According to Ziman's formula (on r²SCAN's electron-phonon coupling, with PBEsol's spin-orbit correction), AgPdHf4 (space group P4/mmm) has a r2SCAN phonon-limited temperature coefficient of resistivity α at 300 K with any correction for spin-orbit coupling of 0.345 % per K.